Simulation summary

compound & space group & measured & theory & result \\
\hline
MgMn$_{6}$Nb$_{4}$O$_{18}$ & P3, #143 & - & r2SCAN+U & first-neighbor distance r(Nb–O) 1.84 angstrom; first-neighbor distance r(Mn–O) 1.86 angstrom; first-neighbor distance r(Mg–O) 2.01 angstrom \\
Na$_{2}$Sc$_{2}$RhO$_{6}$ & C2/m, #12 & - & hybrid DFT (HSE06) & calculated E$_{g}$^dir 1.96 eV \\
ZnAl2S4 & I-42m & ZnAl2S4 (wurtzite, P63mc): density = 2.63 g/cm³ (prepared at 1100 C, pycnometry) & DFT (r2SCAN) & energy above the convex hull 15 meV per atom; cohesive energy 4.11 eV atom⁻¹; mass per unit volume 2.84 g/cm^3 \\
HgPdP$_{2}$O$_{7}$ & C2/c, #15 & - & DFT (r2SCAN) & elastic shear modulus 22.2 GPa; E 56.9 GPa; Poisson's ratio 0.28; mass per unit volume 5.22 g/cm^3; bulk modulus B 30.6 GPa; universal anisotropy 6.7 \\
C$_{9}$H$_{8}$OS & P2$_{1}$2$_{1}$2$_{1}$, #19 & - & r2SCAN+rVV10 shifted to the HSE06 gap & refractive index for 589 nm light polarised parallel to the a-axis 1.74; refractive index n along [010] at λ = 589 nm 2.18; n (E ∥ c, λ = 589 nm) 1.68 \\
YAg$_{8}$Al$_{4}$ & I4/mmm, #139 & - & DFT (r2SCAN) & C$_{abs}$/V of a small sphere in water (400–700 nm) 19 μm²/μm³; C$_{abs}$/V of a small sphere in water (700–1350 nm) 4.1 μm²/μm³ \\
Rb$_{2}$CeS$_{2}$Cl$_{2}$ & I4/mmm, #139 & - & r2SCAN+rVV10 shifted to the HSE06 gap & refractive index at 589 nm (E ⊥ c) 2.22; n (E ∥ c, λ = 589 nm) 1.87 \\
CaYCu$_{4}$ & Imm2, #44 & - & DFT (r2SCAN) & elastic shear modulus 25.5 GPa; E 68.8 GPa; Poisson's ratio 0.35; mass per unit volume 5.92 g/cm^3; bulk modulus B 72.6 GPa; universal anisotropy 0.40 \\